Relaxed structures from a DFT study of Al(C2H5)2(hfac) adsorbed on Al/Cu-terminated η2-CuAl(001) (axes b < c < a)

They can include metastable forms and reference structures, such as a clean host or a free molecule. Learned potentials proposed many of the starting structures, and made any amorphous part.

A slab (Al73C9Cu66F6H11O2), relaxed in rev-vdW-DF2 with the first 96 atoms held:
167
Lattice="12.7364 0 0 -3.9308 11.6078 0 0 0 32.5" pbc="T T F"
Al 2.988 1.012 6
Al 9.356 1.012 6
Cu 0.957 2.48 6.026
Cu 7.325 2.48 6.026
Al 1.677 4.881 6
Al 8.045 4.881 6
Cu -0.354 6.35 6.026
Cu 6.015 6.35 6.026
Al 0.367 8.75 6
Al 6.735 8.75 6
Cu -1.664 10.219 6.026
Cu 4.704 10.219 6.026
Al 0.236 0.08 6.053
Al 6.604 0.08 6.053
Al -1.074 3.949 6.053
Al 5.294 3.949 6.053
Al -2.385 7.819 6.053
Al 3.984 7.819 6.053
Cu 3.058 3.192 7.314
Cu 9.426 3.192 7.314
Cu 1.748 7.061 7.314
Cu 8.116 7.061 7.314
Cu 0.438 10.931 7.314
Cu 6.806 10.931 7.314
Cu 5.284 1.789 7.399
Cu 11.652 1.789 7.399
Cu 3.973 5.659 7.399
Cu 10.341 5.659 7.399
Cu 2.663 9.528 7.399
Cu 9.031 9.528 7.399
Al 0.909 2.464 8.638
Al 7.277 2.464 8.638
Al -0.401 6.334 8.638
Al 5.967 6.334 8.638
Al -1.711 10.203 8.638
Al 4.657 10.203 8.638
Al 3.487 1.181 8.86
Al 9.855 1.181 8.86
Al 2.177 5.05 8.86
Al 8.545 5.05 8.86
Al 0.866 8.919 8.86
Al 7.235 8.919 8.86
Al 4.754 3.767 9.083
Al 11.123 3.767 9.083
Al 3.444 7.636 9.083
Al 9.812 7.636 9.083
Al 2.134 11.505 9.083
Al 8.502 11.505 9.083
Cu 1.69 0.572 10.321
Cu 8.059 0.572 10.321
Cu 0.38 4.442 10.321
Cu 6.748 4.442 10.321
Cu -0.93 8.311 10.321
Cu 5.438 8.311 10.321
Cu 2.605 3.039 10.406
Cu 8.974 3.039 10.406
Cu 1.295 6.908 10.406
Cu 7.663 6.908 10.406
Cu -0.015 10.777 10.406
Cu 6.353 10.777 10.406
Al 3.986 1.35 11.72
Al 10.354 1.35 11.72
Al 0.37 2.282 11.668
Al 6.738 2.282 11.668
Cu 4.707 3.75 11.694
Cu 11.075 3.75 11.694
Al 2.676 5.219 11.72
Al 9.044 5.219 11.72
Al -0.941 6.151 11.668
Al 5.427 6.151 11.668
Cu 3.397 7.62 11.694
Cu 9.765 7.62 11.694
Al 1.366 9.088 11.72
Al 7.734 9.088 11.72
Al -2.251 10.02 11.668
Al 4.117 10.02 11.668
Cu 2.086 11.489 11.694
Cu 8.455 11.489 11.694
Cu 1.75 0.593 12.982
Cu 8.119 0.593 12.982
Cu 0.44 4.462 12.982
Cu 6.808 4.462 12.982
Cu -0.87 8.331 12.982
Cu 5.498 8.331 12.982
Cu 2.666 3.059 13.067
Cu 9.034 3.059 13.067
Cu 1.355 6.928 13.067
Cu 7.723 6.928 13.067
Cu 0.045 10.798 13.067
Cu 6.413 10.798 13.067
Al 4.659 3.734 14.305
Al 11.028 3.734 14.305
Al 3.349 7.604 14.305
Al 9.717 7.604 14.305
Al 2.039 11.473 14.305
Al 8.407 11.473 14.305
Al 0.854 2.443 14.543
Al -0.465 6.319 14.544
Al 7.251 2.463 14.59
Al 5.905 6.314 14.558
Al -1.762 10.18 14.555
Al 4.621 10.171 14.577
Al 3.431 1.158 14.743
Al 9.835 1.171 14.706
Al 2.115 5.028 14.771
Al 8.474 5.054 14.775
Al 0.829 8.906 14.752
Al 7.185 8.88 14.756
Cu 5.431 1.8 16.038
Cu 7.643 0.407 16.076
Cu 11.818 1.851 16.067
Cu 4.119 5.725 16.085
Cu 10.485 5.702 16.078
Cu 2.813 9.636 16.118
Cu 9.183 9.567 16.075
Cu 1.213 0.404 16.168
Cu 6.268 4.246 16.188
Cu -0.093 4.292 16.163
Cu -1.404 8.162 16.175
Cu 4.944 8.182 16.205
Al 3.987 3.498 17.122
Al 10.301 3.485 17.133
Al 9.023 7.341 17.143
Al 7.689 11.225 17.102
Cu 3.342 1.115 17.234
Cu 9.697 1.138 17.179
Al 2.67 7.405 17.178
Cu 0.706 8.957 17.24
Al 1.334 2.606 17.309
Cu 8.345 4.92 17.298
Cu 2.012 5.006 17.287
Al 0.037 6.511 17.292
Al 6.364 6.456 17.328
Cu 7.062 8.844 17.253
Al -1.25 10.379 17.314
Al 7.5 2.453 17.528
Al 5.045 10.355 17.527
Al 1.579 11.38 17.52
H 3.421 8.241 18.996
O 6.278 0.163 19.231
C 6.947 1.454 19.413
O 4.768 10.626 19.441
H 1.709 8.248 19.547
F 4.843 2.564 19.737
C 9.142 0.282 19.855
C 8.307 1.347 19.949
C 2.747 8.434 19.87
F 7.517 11.212 19.92
C 6.083 2.362 20.273
Al 3.098 10.355 20.29
H 8.71 2.253 20.407
F 6.667 3.586 20.403
C 10.453 0.261 20.596
H 3.004 6.42 20.716
F 10.904 1.507 20.858
C 3.141 7.476 21.004
H 4.197 7.604 21.292
F 5.859 1.902 21.532
F 6.402 11.214 21.782
H 2.535 7.654 21.904
C 3.051 10.737 22.216
H 0.922 11.266 22.387
H 7.358 0.128 22.481
H 1.237 9.535 22.583
H 3.749 10.024 22.692
C 1.637 10.539 22.8
H 1.62 10.657 23.895

A slab (Al73C9Cu66F6H11O2), relaxed in rev-vdW-DF2 with the first 96 atoms held:
167
Lattice="12.7364 0 0 -3.9308 11.6078 0 0 0 32.5" pbc="T T F"
Al 2.988 1.012 6
Al 9.356 1.012 6
Cu 0.957 2.48 6.026
Cu 7.325 2.48 6.026
Al 1.677 4.881 6
Al 8.045 4.881 6
Cu -0.354 6.35 6.026
Cu 6.015 6.35 6.026
Al 0.367 8.75 6
Al 6.735 8.75 6
Cu -1.664 10.219 6.026
Cu 4.704 10.219 6.026
Al 0.236 0.08 6.053
Al 6.604 0.08 6.053
Al -1.074 3.949 6.053
Al 5.294 3.949 6.053
Al -2.385 7.819 6.053
Al 3.984 7.819 6.053
Cu 3.058 3.192 7.314
Cu 9.426 3.192 7.314
Cu 1.748 7.061 7.314
Cu 8.116 7.061 7.314
Cu 0.438 10.931 7.314
Cu 6.806 10.931 7.314
Cu 5.284 1.789 7.399
Cu 11.652 1.789 7.399
Cu 3.973 5.659 7.399
Cu 10.341 5.659 7.399
Cu 2.663 9.528 7.399
Cu 9.031 9.528 7.399
Al 0.909 2.464 8.638
Al 7.277 2.464 8.638
Al -0.401 6.334 8.638
Al 5.967 6.334 8.638
Al -1.711 10.203 8.638
Al 4.657 10.203 8.638
Al 3.487 1.181 8.86
Al 9.855 1.181 8.86
Al 2.177 5.05 8.86
Al 8.545 5.05 8.86
Al 0.866 8.919 8.86
Al 7.235 8.919 8.86
Al 4.754 3.767 9.083
Al 11.123 3.767 9.083
Al 3.444 7.636 9.083
Al 9.812 7.636 9.083
Al 2.134 11.505 9.083
Al 8.502 11.505 9.083
Cu 1.69 0.572 10.321
Cu 8.059 0.572 10.321
Cu 0.38 4.442 10.321
Cu 6.748 4.442 10.321
Cu -0.93 8.311 10.321
Cu 5.438 8.311 10.321
Cu 2.605 3.039 10.406
Cu 8.974 3.039 10.406
Cu 1.295 6.908 10.406
Cu 7.663 6.908 10.406
Cu -0.015 10.777 10.406
Cu 6.353 10.777 10.406
Al 3.986 1.35 11.72
Al 10.354 1.35 11.72
Al 0.37 2.282 11.668
Al 6.738 2.282 11.668
Cu 4.707 3.75 11.694
Cu 11.075 3.75 11.694
Al 2.676 5.219 11.72
Al 9.044 5.219 11.72
Al -0.941 6.151 11.668
Al 5.427 6.151 11.668
Cu 3.397 7.62 11.694
Cu 9.765 7.62 11.694
Al 1.366 9.088 11.72
Al 7.734 9.088 11.72
Al -2.251 10.02 11.668
Al 4.117 10.02 11.668
Cu 2.086 11.489 11.694
Cu 8.455 11.489 11.694
Cu 1.75 0.593 12.982
Cu 8.119 0.593 12.982
Cu 0.44 4.462 12.982
Cu 6.808 4.462 12.982
Cu -0.87 8.331 12.982
Cu 5.498 8.331 12.982
Cu 2.666 3.059 13.067
Cu 9.034 3.059 13.067
Cu 1.355 6.928 13.067
Cu 7.723 6.928 13.067
Cu 0.045 10.798 13.067
Cu 6.413 10.798 13.067
Al 4.659 3.734 14.305
Al 11.028 3.734 14.305
Al 3.349 7.604 14.305
Al 9.717 7.604 14.305
Al 2.039 11.473 14.305
Al 8.407 11.473 14.305
Al 0.847 2.447 14.546
Al -1.764 10.178 14.541
Al 7.216 2.439 14.558
Al -0.455 6.314 14.554
Al 5.948 6.319 14.592
Al 4.608 10.207 14.576
Al 2.118 5.034 14.743
Al 7.214 8.914 14.707
Al 3.424 1.163 14.771
Al 9.792 1.183 14.756
Al 8.489 5.003 14.776
Al 0.83 8.903 14.751
Cu 4.097 5.74 16.038
Cu 5.439 1.823 16.086
Cu 11.797 1.851 16.078
Cu 10.476 5.71 16.075
Cu 5.01 8.19 16.075
Cu 2.849 9.533 16.117
Cu 9.206 9.576 16.068
Cu 1.215 0.41 16.17
Cu 7.588 0.374 16.206
Cu -0.102 4.284 16.172
Cu 6.246 4.303 16.188
Cu -1.386 8.13 16.163
Al 3.983 3.512 17.121
Al 10.312 3.521 17.142
Al 8.995 7.358 17.137
Al 7.688 11.229 17.099
Cu 2.024 5.015 17.234
Cu 0.762 8.791 17.239
Cu 7.088 8.853 17.179
Al 1.376 11.214 17.179
Cu 3.327 1.113 17.285
Cu 9.673 1.135 17.252
Al 1.336 2.612 17.312
Al 7.665 2.606 17.33
Cu 8.304 5.032 17.298
Al 0.074 6.473 17.312
Al -1.259 10.322 17.289
Al 6.138 6.477 17.529
Al 2.929 7.398 17.519
Al 5.06 10.316 17.524
H 2.491 11.011 18.983
O 3.774 7.555 19.229
C 5.09 6.936 19.413
O 5.004 9.935 19.439
H 1.128 9.976 19.542
F 4.093 4.777 19.738
C 6.121 9.2 19.856
C 2.068 10.457 19.86
F 7.545 11.137 19.92
C 6.105 7.847 19.951
C 4.953 5.691 20.275
Al 3.509 9.139 20.284
F 6.16 5.075 20.41
H 6.974 7.372 20.41
C 7.149 10.014 20.598
H 4.991 0.615 20.697
F 8.263 9.297 20.865
C 1.808 11.466 20.988
H 6.659 0.394 21.27
F 4.492 5.923 21.532
F 6.653 10.466 21.781
H 1.433 10.964 21.892
C 3.695 8.81 22.211
H 2.316 7.103 22.378
H 4.596 8.241 22.481
H 1.521 8.675 22.565
H 3.818 9.801 22.686
C 2.445 8.116 22.79
H 2.496 8.014 23.885

A slab (Al73C9Cu66F6H11O2), relaxed in rev-vdW-DF2 with the first 96 atoms held:
167
Lattice="12.7364 0 0 -3.9308 11.6078 0 0 0 32.5" pbc="T T F"
Al 2.988 1.012 6
Al 9.356 1.012 6
Cu 0.957 2.48 6.026
Cu 7.325 2.48 6.026
Al 1.677 4.881 6
Al 8.045 4.881 6
Cu -0.354 6.35 6.026
Cu 6.015 6.35 6.026
Al 0.367 8.75 6
Al 6.735 8.75 6
Cu -1.664 10.219 6.026
Cu 4.704 10.219 6.026
Al 0.236 0.08 6.053
Al 6.604 0.08 6.053
Al -1.074 3.949 6.053
Al 5.294 3.949 6.053
Al -2.385 7.819 6.053
Al 3.984 7.819 6.053
Cu 3.058 3.192 7.314
Cu 9.426 3.192 7.314
Cu 1.748 7.061 7.314
Cu 8.116 7.061 7.314
Cu 0.438 10.931 7.314
Cu 6.806 10.931 7.314
Cu 5.284 1.789 7.399
Cu 11.652 1.789 7.399
Cu 3.973 5.659 7.399
Cu 10.341 5.659 7.399
Cu 2.663 9.528 7.399
Cu 9.031 9.528 7.399
Al 0.909 2.464 8.638
Al 7.277 2.464 8.638
Al -0.401 6.334 8.638
Al 5.967 6.334 8.638
Al -1.711 10.203 8.638
Al 4.657 10.203 8.638
Al 3.487 1.181 8.86
Al 9.855 1.181 8.86
Al 2.177 5.05 8.86
Al 8.545 5.05 8.86
Al 0.866 8.919 8.86
Al 7.235 8.919 8.86
Al 4.754 3.767 9.083
Al 11.123 3.767 9.083
Al 3.444 7.636 9.083
Al 9.812 7.636 9.083
Al 2.134 11.505 9.083
Al 8.502 11.505 9.083
Cu 1.69 0.572 10.321
Cu 8.059 0.572 10.321
Cu 0.38 4.442 10.321
Cu 6.748 4.442 10.321
Cu -0.93 8.311 10.321
Cu 5.438 8.311 10.321
Cu 2.605 3.039 10.406
Cu 8.974 3.039 10.406
Cu 1.295 6.908 10.406
Cu 7.663 6.908 10.406
Cu -0.015 10.777 10.406
Cu 6.353 10.777 10.406
Al 3.986 1.35 11.72
Al 10.354 1.35 11.72
Al 0.37 2.282 11.668
Al 6.738 2.282 11.668
Cu 4.707 3.75 11.694
Cu 11.075 3.75 11.694
Al 2.676 5.219 11.72
Al 9.044 5.219 11.72
Al -0.941 6.151 11.668
Al 5.427 6.151 11.668
Cu 3.397 7.62 11.694
Cu 9.765 7.62 11.694
Al 1.366 9.088 11.72
Al 7.734 9.088 11.72
Al -2.251 10.02 11.668
Al 4.117 10.02 11.668
Cu 2.086 11.489 11.694
Cu 8.455 11.489 11.694
Cu 1.75 0.593 12.982
Cu 8.119 0.593 12.982
Cu 0.44 4.462 12.982
Cu 6.808 4.462 12.982
Cu -0.87 8.331 12.982
Cu 5.498 8.331 12.982
Cu 2.666 3.059 13.067
Cu 9.034 3.059 13.067
Cu 1.355 6.928 13.067
Cu 7.723 6.928 13.067
Cu 0.045 10.798 13.067
Cu 6.413 10.798 13.067
Al 4.659 3.734 14.305
Al 11.028 3.734 14.305
Al 3.349 7.604 14.305
Al 9.717 7.604 14.305
Al 2.039 11.473 14.305
Al 8.407 11.473 14.305
Al 0.815 2.44 14.499
Al -0.455 6.311 14.543
Al 5.898 6.3 14.541
Al -1.781 10.171 14.525
Al 4.59 10.185 14.532
Al 7.25 2.462 14.599
Al 8.497 5.05 14.735
Al 9.814 1.144 14.754
Al 3.403 1.158 14.837
Al 2.126 5.026 14.752
Al 0.803 8.904 14.773
Al 7.173 8.908 14.765
Cu 5.41 1.866 16.039
Cu 11.811 1.846 16.082
Cu 4.138 5.682 16.084
Cu 10.497 5.703 16.064
Cu 2.825 9.574 16.06
Cu 9.186 9.574 16.069
Cu 1.232 0.411 16.168
Cu 7.583 0.451 16.187
Cu -0.1 4.291 16.159
Cu 6.278 4.26 16.192
Cu -1.39 8.144 16.16
Cu 4.981 8.138 16.166
Al 1.39 2.64 17.198
Al 10.326 3.492 17.166
Cu 2.026 5.003 17.246
Cu 8.39 4.96 17.227
Al 2.702 7.375 17.156
Al 9.05 7.36 17.153
Al 1.43 11.273 17.164
Al 7.748 11.252 17.161
Cu 9.681 1.138 17.253
Al 0.036 6.481 17.313
Al 6.413 6.472 17.324
Cu 0.725 8.879 17.291
Cu 7.084 8.865 17.282
Al -1.268 10.339 17.278
Al 5.091 10.348 17.275
Cu 3.347 1.122 17.413
Al 4.056 3.531 17.42
Al 7.579 2.579 17.583
H 5.3 5.74 18.917
O 6.836 2.393 19.349
O 4.28 3.164 19.278
C 3.89 1.759 19.366
H 6.975 5.876 19.618
C 6.323 1.149 19.721
C 4.986 0.883 19.773
C 5.92 5.638 19.844
F 1.617 2.36 19.901
F 3.242 10.535 19.978
F 8.579 0.596 20.233
H 0.765 11.528 20.203
C 2.713 1.647 20.317
Al 5.75 3.696 20.283
C 7.296 0.219 20.413
F 2.316 0.358 20.468
H 5.437 7.652 20.592
C 5.357 6.596 20.902
H 4.294 6.391 21.104
F 2.988 2.124 21.565
F 7.088 0.17 21.76
H 5.896 6.491 21.855
H 8.069 2.908 22.215
C 5.899 3.287 22.194
H 5.61 2.256 22.444
H 7.645 4.605 22.485
C 7.33 3.569 22.696
H 5.182 3.93 22.736
H 7.428 3.421 23.783

A slab (Al73C9Cu66F6H11O2), relaxed in rev-vdW-DF2 with the first 96 atoms held:
167
Lattice="12.7364 0 0 -3.9308 11.6078 0 0 0 32.5" pbc="T T F"
Al 2.988 1.012 6
Al 9.356 1.012 6
Cu 0.957 2.48 6.026
Cu 7.325 2.48 6.026
Al 1.677 4.881 6
Al 8.045 4.881 6
Cu -0.354 6.35 6.026
Cu 6.015 6.35 6.026
Al 0.367 8.75 6
Al 6.735 8.75 6
Cu -1.664 10.219 6.026
Cu 4.704 10.219 6.026
Al 0.236 0.08 6.053
Al 6.604 0.08 6.053
Al -1.074 3.949 6.053
Al 5.294 3.949 6.053
Al -2.385 7.819 6.053
Al 3.984 7.819 6.053
Cu 3.058 3.192 7.314
Cu 9.426 3.192 7.314
Cu 1.748 7.061 7.314
Cu 8.116 7.061 7.314
Cu 0.438 10.931 7.314
Cu 6.806 10.931 7.314
Cu 5.284 1.789 7.399
Cu 11.652 1.789 7.399
Cu 3.973 5.659 7.399
Cu 10.341 5.659 7.399
Cu 2.663 9.528 7.399
Cu 9.031 9.528 7.399
Al 0.909 2.464 8.638
Al 7.277 2.464 8.638
Al -0.401 6.334 8.638
Al 5.967 6.334 8.638
Al -1.711 10.203 8.638
Al 4.657 10.203 8.638
Al 3.487 1.181 8.86
Al 9.855 1.181 8.86
Al 2.177 5.05 8.86
Al 8.545 5.05 8.86
Al 0.866 8.919 8.86
Al 7.235 8.919 8.86
Al 4.754 3.767 9.083
Al 11.123 3.767 9.083
Al 3.444 7.636 9.083
Al 9.812 7.636 9.083
Al 2.134 11.505 9.083
Al 8.502 11.505 9.083
Cu 1.69 0.572 10.321
Cu 8.059 0.572 10.321
Cu 0.38 4.442 10.321
Cu 6.748 4.442 10.321
Cu -0.93 8.311 10.321
Cu 5.438 8.311 10.321
Cu 2.605 3.039 10.406
Cu 8.974 3.039 10.406
Cu 1.295 6.908 10.406
Cu 7.663 6.908 10.406
Cu -0.015 10.777 10.406
Cu 6.353 10.777 10.406
Al 3.986 1.35 11.72
Al 10.354 1.35 11.72
Al 0.37 2.282 11.668
Al 6.738 2.282 11.668
Cu 4.707 3.75 11.694
Cu 11.075 3.75 11.694
Al 2.676 5.219 11.72
Al 9.044 5.219 11.72
Al -0.941 6.151 11.668
Al 5.427 6.151 11.668
Cu 3.397 7.62 11.694
Cu 9.765 7.62 11.694
Al 1.366 9.088 11.72
Al 7.734 9.088 11.72
Al -2.251 10.02 11.668
Al 4.117 10.02 11.668
Cu 2.086 11.489 11.694
Cu 8.455 11.489 11.694
Cu 1.75 0.593 12.982
Cu 8.119 0.593 12.982
Cu 0.44 4.462 12.982
Cu 6.808 4.462 12.982
Cu -0.87 8.331 12.982
Cu 5.498 8.331 12.982
Cu 2.666 3.059 13.067
Cu 9.034 3.059 13.067
Cu 1.355 6.928 13.067
Cu 7.723 6.928 13.067
Cu 0.045 10.798 13.067
Cu 6.413 10.798 13.067
Al 4.659 3.734 14.305
Al 11.028 3.734 14.305
Al 3.349 7.604 14.305
Al 9.717 7.604 14.305
Al 2.039 11.473 14.305
Al 8.407 11.473 14.305
Al 7.22 2.441 14.546
Al -0.462 6.316 14.55
Al 5.904 6.321 14.548
Al 0.879 2.462 14.578
Al -1.743 10.174 14.59
Al 4.599 10.177 14.551
Al 3.461 1.17 14.716
Al 9.796 1.155 14.741
Al 8.481 5.026 14.766
Al 2.11 5.057 14.768
Al 0.814 8.879 14.761
Al 7.192 8.909 14.774
Cu 11.794 1.813 16.025
Cu 1.265 0.414 16.082
Cu 5.444 1.843 16.074
Cu 4.118 5.705 16.08
Cu 10.493 5.708 16.065
Cu 2.81 9.567 16.08
Cu 9.181 9.652 16.145
Cu 7.579 0.401 16.169
Cu -0.094 4.255 16.168
Cu 6.27 4.285 16.165
Cu -1.428 8.178 16.204
Cu 4.97 8.166 16.187
Al 3.922 3.476 17.125
Al 10.365 3.5 17.133
Al 2.652 7.35 17.147
Al 9.036 7.386 17.098
Al 1.297 11.212 17.095
Cu 3.318 1.117 17.196
Cu 9.705 1.127 17.233
Al 7.698 2.601 17.313
Cu 1.981 4.935 17.286
Cu 8.379 4.995 17.278
Al -0.005 6.454 17.321
Al 6.399 6.499 17.3
Cu 0.674 8.846 17.262
Cu 7.096 8.945 17.28
Al 5.14 10.387 17.299
Al 1.145 2.485 17.496
Al 7.947 11.428 17.534
Al -1.393 10.331 17.574
O 12.581 0.31 19.257
H 10.078 7.654 19.343
C 0.581 1.565 19.39
H 7.715 8.724 19.37
O -1.746 10.628 19.472
F 11.3 2.84 19.676
C 2.711 0.27 19.839
C 1.943 1.39 19.91
F 1.045 11.067 19.913
C -0.227 2.53 20.243
H 8.897 6.642 20.215
C 9.396 7.627 20.221
C 8.413 8.805 20.23
H 2.409 2.28 20.338
F 0.444 3.7 20.41
Al -3.428 10.555 20.415
C 4.033 0.206 20.566
F 4.559 1.438 20.753
H 10.067 7.647 21.097
H 7.759 8.72 21.117
F -0.528 2.066 21.482
F -0.031 11.233 21.786
C -3.17 11.036 22.311
H 1.202 0.424 22.465
H -2.415 10.327 22.7
H 7.486 11.582 22.795
H 7.872 9.885 23.12
C 8.28 10.907 23.15
H 8.456 11.148 24.211
